DFT results

Calculations on the band of the bend of SiH bonded to three Si (4 modes per cell) at the reacting site after the step SiH2Cl* → SiH* + HCl(g) (at two bonded surface atoms (Si-SiH2Cl and Si-H)) on H-terminated Si(110) (apart from the reaction site) (1.3 nm² supercell) with r²SCAN+rVV10 (remark: not checked against measurements; this method's intensities are noisy on Si and Ge, and weak ones by twofold or more; the product may have lower forms) yield a surface-normal component of the infrared intensity per cell of 1.5 km/mol. Calculations on the band of the Si-O stretch of OH bonded to Si (mixed with the motion of the slab's own bonds; the lower in wavenumber of 2 such; one mode per cell) at the reacting site after the step O-H* + SiMe2(NMe2)2 → O-SiMe(NMe2)2* + CH4 on hydroxylated α-cristobalite SiO₂(101) (single silanols, 4.9 OH/nm²) (1.6 nm² supercell) with rev-vdW-DF2 (remark: not checked against measurements; the product may have lower forms) yield a surface-normal component of the infrared intensity per cell of 26 km/mol.